In5Al3Sb8 in Pm, No. 6, neutral V_In defect (site 3 of 5), 32-atom cell, chemical potentials of the pure elements
functional: PET-OMAD-S (machine-learned potential)
formation enthalpy: 2.2 eV

HfPt2Ni in P4/mmm, No. 123, Au_Ni defect, 25% Au substitution
functional: PBEsol+DMFT
largest persistent d-electron local moment in the paramagnet: 0.072 μB
instantaneous d-shell moment (maximum over sites): 1.011 μB

La3RhPt2Sn3 in P-62m, (10-10) surface, 13.1 Å film
functional: DFT-PBEsol
electronic density of states near the Fermi level (within about 0.2 eV): 0.517 states/eV per atom

Ca2Pt3Zn in R-3m, No. 166, neutral O_i defect, 24-site supercell
functional: HSE12
electronic density of states near the Fermi level (within about 0.4 eV): 0.262 states/eV per atom

KC in I41/acd, No. 142, Si_C defect, sublattice concentration 1/16
functional: DFT-PBEsol
substitution energy E_sub: 1.4 eV

InAlPAs in Pmm2, (100) surface, 10.2 Å film
functional: hybrid DFT (HSE06)
⟨d_NN⟩: 2.452 angstrom
film thickness (nucleus to nucleus): 8.866 angstrom
minimum nearest-neighbour distance: 2.364 angstrom

BaSrBi2O6 in Cm, No. 8
functional: PET-OMat-S (machine-learned potential)
V/N: 17 A^3/atom

(101)-oriented Ir3Si surface in I4/mcm, No. 140, film 6.6 angstroms in thickness
functional: DFT-PBEsol
workfunction: 5.2 eV

Pt9CuIn2 in P4/mmm, No. 123
functional: DFT (r2SCAN)
optical reflectivity at a wavelength of 589 nm: 67.35 %
n(589 nm): 2.945
extinction coefficient κ (λ = 589 nm): 4.530
n(193 nm): 1.710
extinction coefficient κ (λ = 193 nm): 1.689

FeIr5 in Cm, No. 8
functional: HSE12s
electronic density of states near the Fermi level (within about 0.2 eV): 0.631 states/eV per atom
electron spin polarization in an energy window around E_F: 4.97 %
maximum spin magnetic moment on a single atom: 3.852 μB

Pd5Sn in C2/m, No. 12
functional: DFT (r2SCAN)
electronic density of states near the Fermi level (within about 0.2 eV): 0.616 states/eV per atom

YAG (Y3Al5O12) in Ia-3d, No. 230, Hf_Y defect, sublattice concentration 1/12
functional: DFT (r2SCAN)
remark: doubtful: two programs disagree under PBEsol
substitution energy E_sub: 2.7 eV

Ba2Pd4CuSn3 in P-4m2, No. 115, Sr_Ba defect, sublattice concentration 1/8
functional: DFT (r2SCAN)
substitution energy E_sub: -0.1 eV

D019 Ti3Sn in P63/mmc, No. 194, Pt_Sn defect, sublattice concentration 1/6
functional: r2SCAN+D3(BJ)+SOC
substitution energy E_sub: -0.3 eV

InBP2 in R3m, (11-20) surface, 7.3 Å film
functional: HISS
remark: doubtful: this k-mesh is coarse for a metal
valence band maximum below the vacuum level: 5.7 eV

(100)-oriented HfAsP surface in P4/nmm, No. 129, film 7.2 angstroms in thickness
functional: DFT-PBEsol
workfunction: 4.4 eV

(001)-oriented Sr2Pd surface in Pnma, No. 62, film 9.6 angstroms in thickness
functional: hybrid DFT (HSE06)
theoretical band gap: 0.0 eV

Hf2CrB6 in P-31m, No. 162, Ta_Hf defect, sublattice concentration 1/6
functional: optB86b-vdW
electronic density of states near the Fermi level (within about 0.4 eV): 0.278 states/eV per atom
electron spin polarization in an energy window around E_F: 27.39 %
total magnetization of the cell: 6.058 μB
maximum spin magnetic moment on a single atom: 1.949 μB

(100)-oriented Ta3Ni4 surface in I4/mmm, No. 139, film 7.8 angstroms in thickness
functional: DFT-PBEsol
workfunction: 4.2 eV

(11-20)-oriented Ti2WMoC4 surface in R3m, No. 160, film 7.6 angstroms in thickness
functional: DFT (r2SCAN)
electronic density of states near the Fermi level (within about 0.2 eV): 0.390 states/eV per atom

(010)-oriented CdSn5Se6 surface in C2/m, No. 12, film 18.8 angstroms in thickness
functional: LAK
valence band maximum below the vacuum level: 4.4 eV

Ba2Cd2As3 in C2/m, No. 12, neutral V_As defect (8-fold site), 42-atom cell, chemical potentials of the pure elements
functional: r2SCAN+D4
formation enthalpy: 2.0 eV

K5Rb3Th2Se8 in P1, No. 1
functional: SevenNet-0 (machine-learned potential)
formation enthalpy: -1.4 eV per atom

Ti2WAl in Fm-3m, No. 225, neutral Al_W defect, 32-site supercell
functional: hybrid DFT (HSE06)
electronic density of states near the Fermi level (within about 0.4 eV): 0.407 states/eV per atom